ScTaMo2 (P2/m)
functional: PET-OMAD-S (machine-learned potential)
remark: without LO-TO splitting
top optical phonon: 264 cm⁻¹

YCd4BiO4 (P4/mmm)
functional: SevenNet-l3i5 (machine-learned potential)
energy of formation: -1.22 eV per atom

hexagonal Hf₂S (No. 194), (11-20) in-plane biaxial strain of -0.75%
functional: PBE
lattice constant a: 3.369 Å
lattice constant c: 11.70 Å
density: 11.15 g/cm³
mean distance to the nearest neighbour: 2.614 Å
shortest distance from Hf to its first shell of neighbours: 2.614 Å
longest distance from Hf to its first shell of neighbours: 2.620 Å
experimental value: unstrained Hf2S (P63/mmc): density 11 g/cm³ (x-ray); unstrained Hf2S (anti-2Ha-NbS2 type, P63/mmc): a = 3.37, c = 11.79 Å

monoclinic SnZnO₂ (No. 6)
functional: HSE06@PBE
calculated band gap: 1.62 eV

monoclinic HgNSe₃ (No. 12)
functional: r2SCAN
density of states within about 0.2 eV of the Fermi level: 0.341 states/eV per atom

orthorhombic Ta₂CuAl (No. 47)
functional: PBEsol
density of states within about 0.2 eV of the Fermi level: 0.532 states/eV per atom

monoclinic ordered Ga₀.₈₇₅Al₀.₁₂₅N (No. 8), uniaxial strain ∥ [010]: -1%
functional: PBE
longest distance from N to its first shell of neighbours: 1.979 Å
mean transverse strain: 0.231 %

BiIn₂SbTe₆, ultrathin sheet, -2% uniaxial strain along the shortest lattice vector
functional: PBE
energy relative to the unstrained cell: 2.119 meV/atom
uniaxial stress, positive in tension: -1.072 N/m

orthorhombic ordered Au₃Sn₀.₅Ge₀.₅ (No. 25)
functional: PET-OMAD-S (machine-learned potential)
volume: 17.8 Å³ per atom

W₃MoS₇Te, ultrathin sheet, -1.2% in-plane biaxial strain
functional: r2SCAN
mean electron mass: 0.45 electron masses

rhombohedral HfMoCN (No. 160)
functional: rev-vdW-DF2
density of states within about 0.2 eV of the Fermi level: 0.395 states/eV per atom
mean Fermi velocity: 5.027 10⁵ m/s

Hf2N2S (P63/mmc)
functional: PBEsol
lowest optical phonon at the zone centre (negative if imaginary): 53.46 cm⁻¹
mean electronic relative permittivity: 8.878
long-wavelength refractive index (mean over directions): 2.979

trigonal HfTi₂N₃ (No. 164)
functional: MACE-MPA-0 (machine-learned potential)
remark: without LO-TO splitting
top optical phonon: 510 cm⁻¹

ZnBi₂Te₄, ultrathin sheet, +3.6% in-plane biaxial strain
functional: PBEsol
mean electron mass: 0.07 electron masses

tetragonal NaSr₂SiI (No. 99), uniaxial strain ∥ [001]: +1%
functional: r2SCAN
remark: without LO-TO splitting
top optical phonon: 264 cm⁻¹

orthorhombic KAlSTe (No. 25), under an applied pressure of 3 GPa
functional: r2SCAN
longest distance from K to its first shell of neighbours: 3.265 Å
change in volume: -7.466 %

rhombohedral ScInGa₂O₆ (No. 146)
functional: LDA
remark: doubtful
hole mass (harmonic mean over directions): 1.899 m_e

tetragonal Ba₂FeTaO₆ (No. 123), under an applied pressure of 9 GPa
functional: PBEsol
density of states within about 0.2 eV of the Fermi level: 0.262 states/eV per atom
spin polarisation near the Fermi level: -39.19 %
largest spin moment on one atom: 2.953 μB

InGaSSe, sheet
functional: WC
remark: doubtful
ionization potential: 6.39 eV

orthorhombic Mn₂CoAuP₂ (No. 31)
functional: PW91
net moment: 1.22 μB per atom

monoclinic ordered Ge₀.₅Si₂.₅N₄ (No. 6), (001) in-plane biaxial strain of -1.2%
functional: PBE
longest distance from Ge to its first shell of neighbours: 1.838 Å
strain normal to the (001) plane: 0.871 %

trigonal ordered Sn₀.₁₂₅Si₀.₈₇₅C (No. 156), [11-20]–[0001] shear strain: +2.25%
functional: GFN1-xTB (tight binding)
hole mass (harmonic mean over directions): 1.230 m_e
energy relative to the unstrained cell: 1.792 meV/atom
shear stress: 2.215 GPa

Ru2C3 (P63/mmc), on the lattice of Ru2B3
functional: PW91
calculated band gap: 0.00 eV

B2 W₀.₅Mo₀.₅ (No. 221)
functional: PBE
remark: without LO-TO splitting
top optical phonon: 183 cm⁻¹

tetragonal GeSi₅ (No. 119), (110) in-plane biaxial strain of -1%
functional: PBEsol
strain normal to the (110) plane: 0.791 %

tetragonal Lu₆ZnPbC₂ (No. 123)
functional: PET-MAD-S 1.6 (machine-learned potential)
lowest optical phonon at the zone centre (negative if imaginary): 60.79 cm⁻¹

monoclinic ordered In₀.₅Al₁.₅O₃ (No. 8)
functional: PBEsol
volume: 10.6 Å³ per atom

NaSbTe2 (R-3m)
functional: PET-OMat-S (machine-learned potential)
bulk modulus: 28 GPa

rhombohedral LaGaO₃ (No. 167), R-3c before relaxation
functional: PBEsol
calculated smallest direct gap: 3.435 eV
experimental value: LaGaO3 (orthorhombic perovskite, Pnma): band gap 4.4 eV

V2Ru2O7 (Fd-3m)
functional: PBE+U
net moment: 0.73 μB per atom

WS₂, ultrathin sheet, -0.75% in-plane biaxial strain
functional: GFN1-xTB (tight binding)
lowest optical phonon at the zone centre (negative if imaginary): 310.9 cm⁻¹

monoclinic ordered Hf₀.₅Zr₀.₅O₂ (No. 7)
functional: r2SCAN
calculated smallest direct gap: 4.356 eV